Computed values

At the mBEEF level, rhombohedral Sn₃Ge₇Pb₆ [R3m] (remark: doubtful: it includes the strain energy of another functional's geometry) shows an energy of formation of 0.16 eV per atom. At the vdW-DF2 level, Zr2NiSi [Pmmn] shows a density of states within about 0.4 eV of the Fermi level of 0.943 states/eV per atom. According to DFT (PBEsol), tetragonal SnMgS₂ [I4̄2d] has a mean electron mass of 0.50 electron masses. According to r2SCAN meta-GGA, orthorhombic zinc germanium dinitride (uniaxial [100] strain of +2.25%) has a longest distance from N to its first shell of neighbours of 2.061 Å and a mean transverse strain of -0.544 %.